Simulation summary

PBEsol ΔSCF on r2SCAN+rVV10 geometries predicts that a surface As atom (bonded to 3 Ga, and to Si of the adsorbate; 0.3 Å below the adsorbate-free surface's top heavy atom) beside the adsorbed product of the step SiH3(NiPr2) → SiH3* + NiPr2* on pristine GaAs(110) (at a coverage of 0.74/nm²) (remark: its lab check passed, but had no case like this; its calibration, in a metal, may not carry over; the product may have lower forms) has an As 3d5/2 core ionization energy (relative to the vacuum level of the surface with no adsorbate, calibrated using one experimental peak) of 46.05 eV.
PBEsol ΔSCF on r2SCAN+rVV10 geometries gives an As atom (bonded to 3 H, and to Hf of the surface) of intact adsorbed AsH3 on bare monoclinic HfO2(-111) (coverage 0.76 per nm²) (remark: its lab check passed, but had no case like this; its calibration, in a metal, may not carry over) an As 3d5/2 core ionization energy (relative to the vacuum level of the surface with no adsorbate, calibrated using one experimental peak) of 48.44 eV.
PBEsol ΔSCF on r2SCAN+rVV10 geometries gives a surface As atom (bonded to 3 In, and to Hf of the adsorbate; 0.2 Å below the adsorbate-free surface's top heavy atom) beside the adsorbed product of the step Hf(NMe2)4 → Hf(NMe2)3* + NMe2* on bare InAs(110) (coverage 0.64 per nm²) (remark: its lab check passed, but had no case like this; its calibration, in a metal, may not carry over; the product may have lower forms) an As 3d5/2 core ionization energy (relative to the vacuum level of the surface with no adsorbate, calibrated using one experimental peak) of 45.41 eV.